ScY₃Cs₄Se₈ [R3̄m] by r2SCAN+rVV10 shifted to the HSE06 gap → refractive index at long wavelengths 2.31, electronic permittivity 5.33, refractive index at 589 nm 2.47, birefringence at long wavelengths 0.072, birefringence at 589 nm 0.108, onset of direct absorption at 1 per μm 3.18 eV
HgAu₂Th [Fm3̄m] by r2SCAN → interband ε2 (0.5 eV) 73, interband ε2 (0.75 eV) 59, interband ε2 (1 eV) 39, interband ε2 (1.25 eV) 14, interband ε2 (1.5 eV) 11, interband ε2 (2 eV) 5.9
ScTi5Ir6 [Immm] by r2SCAN → absorption of a small sphere in water (400 to 700 nm) 8.6 μm²/μm³, absorption of a small sphere in water (700 to 1350 nm) 3.5 μm²/μm³
InPd₇As₂ [I4/mmm] by r2SCAN → field gradient Vzz (In) -1.43 ×10²¹ V/m², field gradient's asymmetry (In) 0.00, quadrupole coupling size (In) 26.6 MHz, highest NQR line (In) 4.44 MHz, field gradient Vzz (As) -1.81 ×10²¹ V/m², field gradient's asymmetry (As) 0.00
In₂AgMg₃ [P4/mmm] by r2SCAN → resistivity times mean free path along worst axis 10.1 ×10⁻¹⁶ Ω m²
InAuMg₃ [C2/m] by r2SCAN → volume 22 Å³ per atom
demicheleite-(Cl) (BiSCl) by r2SCAN+rVV10 → hole mass (along c) 0.55 m_e, hole mass (along b) 1.3 m_e, hole mass (along a) 1.8 m_e
NbK₃F₈ [P6₃mc] by r2SCAN → mean Bader basin volume (K) 18.6 Å³, mean Bader basin volume (Nb) 8.4 Å³, mean Bader basin volume (F) 14.8 Å³
AlBiO₃ [Pmc2₁] by r2SCAN shifted to the HSE06 gap + SOC → refractive index at 589 nm (along a) 2.46, refractive index at 589 nm (along b) 2.35, refractive index at 589 nm (along c) 2.26
Rh₂LaCaAs₂ [Imm2] by r2SCAN → plasma frequency 3.11 eV, rms Fermi velocity 3.80 ×10⁵ m/s, resistivity times mean free path 20.0 ×10⁻¹⁶ Ω m², lowest plasma frequency 2.69 eV, highest plasma frequency 3.47 eV, resistivity times mean free path along best axis 14.9 ×10⁻¹⁶ Ω m²
ZnAuZr [P6̄2m] by r2SCAN → field gradient Vzz (Zr) 3.65 ×10²¹ V/m², field gradient's asymmetry (Zr) 0.43, quadrupole coupling size (Zr) 15.5 MHz, highest NQR line (Zr) 4.50 MHz, field gradient Vzz (Zn) -2.13 ×10²¹ V/m², field gradient's asymmetry (Zn) 0.79
NpBi₂Li₃Se₆ [C2/m] by r2SCAN → energy above hull 4 meV/atom, cohesive energy 3.53 eV/atom, density 6.49 g/cm³, formation energy with spin-orbit coupling -1.062 eV/atom
NpAuBa₂S₅ [Cmc2₁] by r2SCAN+rVV10 → states at the Fermi level per eV per atom of its element (Ba 5d) 0.031, states at the Fermi level per eV per atom of its element (Au 5d) 0.36, states at the Fermi level per eV per atom of its element (Np 6d) 0.038, states at the Fermi level per eV per atom of its element (Np 5f) 0.22, states at the Fermi level per eV per atom of its element (S 3p) 0.18
LiAuI₄O₁₂ [P1̄] by r2SCAN+rVV10 → energy above hull 0.0 meV/atom, cohesive energy 3.01 eV/atom, density 5.66 g/cm³, formation energy with spin-orbit coupling -0.477 eV/atom
Sn₂IrSr₂ [C2/m] by r2SCAN → volume 29 Å³ per atom
ZnAu₆Cu₂ [P4₂/mnm] by r2SCAN → absorption of a small sphere in water (400 to 700 nm) 29 μm²/μm³, absorption of a small sphere in water (700 to 1350 nm) 1.2 μm²/μm³
Ga₂AuPt₉ [P4/mmm] by r2SCAN → resistivity times mean free path along worst axis 16.3 ×10⁻¹⁶ Ω m²
InTaTe₂O₈ [Pca2₁] by r2SCAN → volume 13 Å³ per atom
Nb₂ZrB₄ [Immm] by r2SCAN → mean Bader basin volume (Zr) 11.2 Å³, mean Bader basin volume (Nb) 13.3 Å³, mean Bader basin volume (B) 9.7 Å³
Ag₂La₆O [P2₁/c] by r2SCAN → nearest neighbours (La–O) 2.53 Å, nearest neighbours (La–Ag) 3.11 Å
In₈Ni₄Y [I4/mmm] by r2SCAN → wavelength (dip in reflectance) 420 nm, reflectance (dip in reflectance) 50 %
AlAu₃Ca₃ [C2/m] by r2SCAN → interband ε2 (0.5 eV) 93, interband ε2 (0.75 eV) 52, interband ε2 (1 eV) 36, interband ε2 (1.25 eV) 24, interband ε2 (1.5 eV) 17, interband ε2 (2 eV) 9.5
Ru₂CaGeN [Cmcm] by r2SCAN → interband ε2 (3 eV) 15, interband ε2 (5 eV) 5.5
AlZn₂BaGe [Imm2] by r2SCAN → volume 22 Å³ per atom
Y5RuAg4 [P4/mmm] by r2SCAN → states at the Fermi level 0.62 per eV per atom
UCuNaSe₃ [Cmcm] by r2SCAN → electron density of states mass 3.3 m_e, effective density of conduction states at 300 K 1.5e+20 per cm³, distance to the next conduction band of its spin 0.18 eV, distance to the conduction bottom of the other spin 1.06 eV, hole mass 3.7 m_e, hole density of states mass 3.2 m_e
Ba6AsP3 [R3] by r2SCAN+rVV10 → formation energy -1.2 eV per atom
Au₅Cu₆Pt [Immm] by r2SCAN → volume 14 Å³ per atom
Ba8Ga10O5(BO3)12 [P-1] by r2SCAN → electron mass (at 19° from the normal to the ac plane) 0.52 m_e, electron mass (at 21° from [10−1]) 0.55 m_e, electron mass (at 9° from [101]) 0.56 m_e
Ga₂Au₄MgLa [R3̄m] by r2SCAN → reflectance (450 nm) 55 %, reflectance (550 nm) 61 %, reflectance (633 nm) 67 %, reflectance (650 nm) 69 %
Y₃SeS₂ [P3̄m1] by r2SCAN → colour CIELAB (L*) 87, colour CIELAB (a*) -3, colour CIELAB (b*) 34, colour CIELAB (C*) 34
Pd5PbP [P4/mmm] by r2SCAN → states at Fermi level with spin-orbit coupling 0.39 per eV per atom